Computed values

At the DFT (PBEsol) level, MgZn5S2Te4 [P3m1] (at 6 GPa) shows a lowest zone-centre optic mode frequency (negative when imaginary) of 16.64 cm^-1.
According to EAM (force field), hexagonal TaAu₂Al [P6₃/mmc] (remark: doubtful: it relaxed to a cell whose proportions differ from the given one's by over 8%) has a lowest zone-centre optic mode frequency (negative when imaginary) of 30.15 cm^-1.
According to DFT (r2SCAN), monoclinic Cu₂ZnSnSeTe₃ [Cm] has a lowest zone-centre optic mode frequency (negative when imaginary) of 53.51 cm^-1.
At the rev-vdW-DF2 level, 2H-tantalum disulphide [P6₃/mmc] (+1.5% (0001) biaxial strain) shows a lowest zone-centre optic mode frequency (negative when imaginary) of 28.34 cm^-1.
According to hybrid DFT (HSE06), rhombohedral CdHgZn₂S₄ [R3m] has a lowest zone-centre optic mode frequency (negative when imaginary) of 30.59 cm^-1.
According to hybrid DFT (HSE06), cubic HfPdCu₄ [F4̄3m] has a lowest zone-centre optic mode frequency (negative when imaginary) of 98.84 cm^-1.
At the DFT (r2SCAN) level, trigonal Ba₃PbSn₂O₉ [P3̄m1] shows a lowest zone-centre optic mode frequency (negative when imaginary) of 70.99 cm^-1.
According to PET-OMat-S (machine-learned potential), orthorhombic TiMoN₂ [Amm2] has a lowest zone-centre optic mode frequency (negative when imaginary) of 231.7 cm^-1.
At the GFN1-xTB (tight binding) level, PbSi6C [P3m1] shows a lowest zone-centre optic mode frequency (negative when imaginary) of 18.11 cm^-1.
According to r2SCAN+D3(BJ)-ATM, monoclinic TlInCl₂F₄ [C2/m] has a lowest zone-centre optic mode frequency (negative when imaginary) of 65.29 cm^-1, an average high-frequency dielectric constant of 3.161 and a directionally averaged long-wavelength refractive index of 1.778.
According to DFT (r2SCAN), trigonal MoMn₂O₆ [P3̄1m] has a lowest zone-centre optic mode frequency (negative when imaginary) of 210.6 cm^-1.
At the DFT (PBEsol) level, orthorhombic Na₂POF₅ [Imm2] shows a lowest zone-centre optic mode frequency (negative when imaginary) of -67.21 cm^-1, an average high-frequency dielectric constant of 1.806 and a directionally averaged long-wavelength refractive index of 1.344.
According to DFT (r2SCAN), tetragonal ordered InSb₀.₅As₀.₅ [P4̄m2] has a lowest zone-centre optic mode frequency (negative when imaginary) of 45.89 cm^-1, a lattice thermal conductivity at 300 K, averaged over x, y and z of 13.55 W/m·K, a lattice thermal conductivity perpendicular to the c axis at 300 K of 14.06 W/m·K, a c-axis phonon thermal conductivity κph at T = 300 K of 12.53 W/m·K and a κl,avg (300 K, no isotope scattering) of 13.60 W/m·K.
According to PET-OMat-S (machine-learned potential), tetragonal LaCoP [I4₁md] ((001) plane strained biaxially by +1.6%, remaining dimensions unchanged) has a lowest zone-centre optic mode frequency (negative when imaginary) of 79.31 cm^-1.
According to PET-OMAD-S (machine-learned potential), rhombohedral NaVCl₆ [R3̄] has a lowest zone-centre optic mode frequency (negative when imaginary) of 52.83 cm^-1.
At the EAM (force field) level, tetragonal W₅Ti₃ [P4̄m2] shows a lowest zone-centre optic mode frequency (negative when imaginary) of 115.3 cm^-1.